First-principles data

Task: estimate the GGA-PBE result for fct PtCo (110) (film 9.4 angstroms in thickness) (remark: doubtful: it includes the strain energy of another functional's geometry).
Answer: γ_surf 2.34 J/m^2

Task: estimate the GGA-PBE result for the (100) surface of TiNiSi2 (Pmn21) (5.7 Å film) (remark: doubtful: it includes the strain energy of another functional's geometry).
Answer: γ_surf 1.38 J/m^2

Q: What does vdW-DF2 give for the (101) surface of Cs2SnBr2I4 (I4/mmm) (13.6 Å film) (remark: doubtful: it includes the strain energy of another functional's geometry)?
A: The γ_surf is 0.16 J/m^2.

Task: estimate the AM05 result for the (010) surface of In2GaAlN4 (Cm) (5.0 Å film) (remark: doubtful: it includes the strain energy of another functional's geometry).
Answer: γ_surf 1.64 J/m^2

Q: What does LDA give for the (11-20) surface of beta-Nb2N (P-31m) (10.5 Å film)?
A: The γ_surf is 3.44 J/m^2.

Q: What does r²SCAN give for TiZrSr2O6 (100) (I4/m) (film 8.4 angstroms in thickness)?
A: The γ_surf is 1.23 J/m^2.

Task: estimate the GGA-PBE result for ordered Ga0.5Al0.5As (11-20) (P3m1) (film 10.1 angstroms in thickness).
Answer: γ_surf 0.56 J/m^2

Q: What does EAM (force field) give for Mo3W4 (001) (I4/mmm) (film 11.0 angstroms in thickness)?
A: The γ_surf is 3.21 J/m^2.

Q: What does PW91 give for the (010) surface of Ti2N2O (Cmc21) (6.1 Å film) (remark: doubtful: it includes the strain energy of another functional's geometry)?
A: The γ_surf is 1.41 J/m^2.

Task: estimate the PET-MAD-S 1.6 (machine-learned potential) result for Al2GaAs3 (010) (Imm2) (film 18.3 angstroms in thickness).
Answer: γ_surf 0.87 J/m^2

Q: What does RPBE give for ferroelectric lithium tantalate (11-20) (film 10.3 angstroms in thickness)?
A: The γ_surf is 1.02 J/m^2.

Task: estimate the WC result for Al2GaP3 (010) (Imm2) (film 11.6 angstroms in thickness) (remark: doubtful: it includes the strain energy of another functional's geometry).
Answer: γ_surf 1.02 J/m^2